FrReF8 in P4/nmm
functional: r2SCAN shifted to the HSE06 gap with spin–orbit coupling
refractive index at long wavelengths: 1.66
electronic permittivity: 2.76
refractive index at 589 nm: 1.69
birefringence at long wavelengths: 0.034
birefringence at 589 nm: 0.033
Abbe number: 31

C<sub>3</sub>H<sub>4</sub>N<sub>2</sub>O<sub>2</sub> in C2/c
functional: r2SCAN+rVV10 shifted to the HSE06 gap
refractive index at long wavelengths: 1.68
electronic permittivity: 2.82
refractive index at 589 nm: 1.70
birefringence at long wavelengths: 0.313
birefringence at 589 nm: 0.333
Abbe number: 46

K<sub>2</sub>GaSbBr<sub>6</sub> in R3
functional: r2SCAN shifted to the HSE06 gap with spin–orbit coupling
refractive index at long wavelengths: 2.37
electronic permittivity: 5.63
refractive index at 589 nm: 2.91
birefringence at long wavelengths: 0.028
birefringence at 589 nm: 0.027
onset of direct absorption at 1 per μm: 1.25 eV

Rb<sub>2</sub>Ca(CO<sub>3</sub>)<sub>2</sub> in R-3m
functional: r2SCAN shifted to the HSE06 gap
refractive index at long wavelengths: 1.60
electronic permittivity: 2.55
refractive index at 589 nm: 1.61
birefringence at long wavelengths: 0.141
birefringence at 589 nm: 0.148
Abbe number: 66

CdZnS<sub>2</sub> in Pmn2<sub>1</sub>
functional: r2SCAN shifted to the HSE06 gap
refractive index at long wavelengths: 2.29
electronic permittivity: 5.24
refractive index at 589 nm: 2.41
birefringence at long wavelengths: 0.031
birefringence at 589 nm: 0.031
onset of direct absorption at 1 per μm: 2.71 eV

MnNpF6 in Fm-3m
functional: r2SCAN+U shifted to the HSE06 gap
refractive index at long wavelengths: 1.47
electronic permittivity: 2.17
refractive index at 589 nm: 1.50
Abbe number: 27
onset of direct absorption at 1 per μm: 4.11 eV
calculated onset above band gap: 0.46 eV

Pt<sub>3</sub>V<sub>2</sub>Se<sub>8</sub> in Pbam
functional: r2SCAN shifted to the HSE06 gap
refractive index at long wavelengths: 4.01
electronic permittivity: 16.1
refractive index at 589 nm: 4.18
birefringence at long wavelengths: 0.041
birefringence at 589 nm: 0.840
onset of direct absorption at 1 per μm: 0.91 eV

C8H17N3O5 in P21
functional: r2SCAN+rVV10 shifted to the HSE06 gap
refractive index at long wavelengths: 1.57
electronic permittivity: 2.48
refractive index at 589 nm: 1.59
birefringence at long wavelengths: 0.062
birefringence at 589 nm: 0.065
Abbe number: 59

Rb2NdErTe4 in P2/m
functional: r2SCAN+rVV10 shifted to the HSE06 gap
refractive index at long wavelengths: 2.48
electronic permittivity: 6.17
refractive index at 589 nm: 2.81
birefringence at long wavelengths: 0.166
birefringence at 589 nm: 0.314
onset of direct absorption at 1 per μm: 2.64 eV

InBaNa₂F₈ in P2/m, monoclinic
functional: r2SCAN shifted to the HSE06 gap
refractive index at long wavelengths: 1.44
electronic permittivity: 2.07
refractive index at 589 nm: 1.46
birefringence at long wavelengths: 0.128
birefringence at 589 nm: 0.150
Abbe number: 27

Cs<sub>2</sub>KTmF<sub>6</sub> in Fm-3m
functional: r2SCAN shifted to the HSE06 gap
remark: 4f levels left out
refractive index at long wavelengths: 1.47
electronic permittivity: 2.17
refractive index at 589 nm: 1.48
Abbe number: 91
onset of direct absorption at 1 per μm: 8.90 eV
calculated onset above band gap: 0.07 eV

K<sub>3</sub>CeV<sub>2</sub>O<sub>8</sub> in P-3m1
functional: r2SCAN+U shifted to the HSE06 gap
refractive index at long wavelengths: 1.79
electronic permittivity: 3.20
refractive index at 589 nm: 1.82
birefringence at long wavelengths: 0.067
birefringence at 589 nm: 0.071
onset of direct absorption at 1 per μm: 5.65 eV

KTlBr<sub>4</sub> in Pnna
functional: r2SCAN+rVV10 shifted to the HSE06 gap
refractive index at long wavelengths: 1.94
electronic permittivity: 3.77
refractive index at 589 nm: 2.06
birefringence at long wavelengths: 0.012
birefringence at 589 nm: 0.039
Abbe number: 8.2

BaPbBr2F2 in P4mm
functional: r2SCAN shifted to the HSE06 gap
refractive index at long wavelengths: 1.97
electronic permittivity: 3.90
refractive index at 589 nm: 2.03
birefringence at long wavelengths: 0.062
birefringence at 589 nm: 0.070
Abbe number: 25

MgGa<sub>2</sub>SnO<sub>6</sub> in R3
functional: r2SCAN shifted to the HSE06 gap
refractive index at long wavelengths: 1.89
electronic permittivity: 3.59
refractive index at 589 nm: 1.92
birefringence at long wavelengths: 0.028
birefringence at 589 nm: 0.029
Abbe number: 42

Cs<sub>5</sub>OBrCl<sub>2</sub> in Immm
functional: r2SCAN+rVV10 shifted to the HSE06 gap
refractive index at long wavelengths: 1.64
electronic permittivity: 2.69
refractive index at 589 nm: 1.67
birefringence at long wavelengths: 0.025
birefringence at 589 nm: 0.030
onset of direct absorption at 1 per μm: 3.81 eV

Na<sub>2</sub>O (sodium monoxide) in Fm-3m
functional: r2SCAN shifted to the HSE06 gap
refractive index at long wavelengths: 1.63
electronic permittivity: 2.67
refractive index at 589 nm: 1.69
Abbe number: 15
onset of direct absorption at 1 per μm: 3.50 eV
calculated onset above band gap: 0.01 eV

Mn<sub>2</sub>O<sub>3</sub>F in Imma
functional: r2SCAN+U shifted to the HSE06 gap
refractive index at long wavelengths: 2.62
electronic permittivity: 6.88
refractive index at 589 nm: 3.37
birefringence at long wavelengths: 0.186
birefringence at 589 nm: 0.581
onset of direct absorption at 1 per μm: 1.99 eV

Be<sub>2</sub>Sn<sub>2</sub>As<sub>3</sub>P in C2
functional: r2SCAN shifted to the HSE06 gap
refractive index at long wavelengths: 3.26
electronic permittivity: 10.6
refractive index at 589 nm: 3.89
birefringence at long wavelengths: 0.158
birefringence at 589 nm: 0.260
onset of direct absorption at 1 per μm: 1.94 eV

CaAu<sub>2</sub>(SO<sub>4</sub>)<sub>4</sub> in C2/m
functional: r2SCAN shifted to the HSE06 gap
refractive index at long wavelengths: 1.82
electronic permittivity: 3.33
refractive index at 589 nm: 1.89
birefringence at long wavelengths: 0.267
birefringence at 589 nm: 0.330
Abbe number: 16

SnN2F4 in P-1
functional: r2SCAN+rVV10 shifted to the HSE06 gap
refractive index at long wavelengths: 1.44
electronic permittivity: 2.09
refractive index at 589 nm: 1.45
birefringence at long wavelengths: 0.124
birefringence at 589 nm: 0.129
Abbe number: 70

cadmium metagermanate ilmenite in R-3
functional: r2SCAN shifted to the HSE06 gap
refractive index at long wavelengths: 1.97
electronic permittivity: 3.87
refractive index at 589 nm: 2.01
birefringence at long wavelengths: 0.013
birefringence at 589 nm: 0.019
Abbe number: 31

KCe<sub>3</sub>Br<sub>8</sub> in C2/m
functional: r2SCAN+U shifted to the HSE06 gap
refractive index at long wavelengths: 1.97
electronic permittivity: 3.87
refractive index at 589 nm: 1.99
birefringence at long wavelengths: 0.302
birefringence at 589 nm: 0.411
onset of direct absorption at 1 per μm: 1.10 eV

Pb<sub>2</sub>CeFeO<sub>6</sub> in R3
functional: r2SCAN+U shifted to the HSE06 gap
refractive index at long wavelengths: 2.74
electronic permittivity: 7.51
refractive index at 589 nm: 2.62
birefringence at long wavelengths: 0.032
birefringence at 589 nm: 0.287
onset of direct absorption at 1 per μm: 1.27 eV